Computed values

cubic Na3SbS4 by r2SCAN → mean electron effective mass 0.86 electron masses